When *RuF4 → *RuF3 + *F over Ru(0001) is calculated with optB88-vdW//rev-vdW-DF2 (remark: the same calculation in rev-vdW-DF2 missed its lab check), the activation barrier from the adsorbed reactant is 0.25 eV.